First-principles data

At the r2SCAN+U level, orthorhombic perovskite CaCrO3 shows a density of 4.44 g/cm³ and an energy above competing phases of 45 meV/atom.

At the DFT-r2SCAN level, rhombohedral Na2Mg(CO3)2 (R-3, rhombohedral) shows an electronic permittivity by r2SCAN of 2.41.

According to DFT-PBE, orthorhombic CrTi2O5 (Cmcm, orthorhombic) has a density of 4.09 g/cm³, an energy above competing phases of 65 meV/atom, a cohesive energy of 6.42 eV/atom and a states at Fermi level of 0.40 per eV per atom.

At the DFT-r2SCAN level, LaFe4Si12 (Im-3) (remark: the magnetic order is undecided) shows a net moment of 0.0 μB/atom.

According to DD-r2SCANH with spin-orbit coupling, rhombohedral Na3Cd2Cl7 (R-3m, rhombohedral) has a calculated band gap of 6.2 eV.

At the DFT-r2SCAN level, orthorhombic silver phosphate (Pmn21, orthorhombic) shows a density of 6.17 g/cm³ and an energy above competing phases of 15 meV/atom. Experimentally, Ag3PO4 (P-43n) has a density of 6.37 g/cm³.

At the r2SCAN+U level, tetragonal Ba2Ge2VO7Cl (P4bm, tetragonal) shows a bulk modulus of 86 GPa.

According to DFT-r2SCAN, hexagonal Ta2WC3 (P63/mmc, hexagonal) has a calculated band gap of 0.0 eV.

At the DFT-HSE06 level, orthorhombic Mg2PtO4 (Cmmm, orthorhombic) shows a calculated least direct gap of 3.70 eV.

According to r2SCAN+rVV10, rhombohedral rubidium oxide (R-3m, rhombohedral) has an energy of formation of -1.1 eV/atom. Experimentally, Rb2O (Fm-3m) has a formation enthalpy of -78.9 kcal/mol (marked doubtful in source).

At the DFT-PBE level, cubic Li3Ga (Fm-3m, cubic) shows an energy of formation of -0.2 eV/atom.

According to r2SCAN+rVV10, rhombohedral B2SeS2 (R32, rhombohedral) has a density of 2.02 g/cm³ and a cohesive energy of 4.64 eV/atom.